r2SCAN-D4//ωB97X-D3(BJ) gives the gas-phase dissociative electron attachment e⁻ + CuCp(N2) → Cu(N2) + Cp⁻ (remark: not checked against measurements; a ligand is only loosely held, with no true bond) a thermochemical reaction threshold ΔE(0 K) of 2.12 eV.

rev-vdW-DF2 predicts that cyclo[C(CHCH2)CHCHCHCH]* + O* → cyclo[C(CHCH)CHCHCHCH]* + OH* on Ir(111) (remark: not checked against measurements) has a surface reaction energy ΔE, each adsorbate in its own cell of 0.32 eV.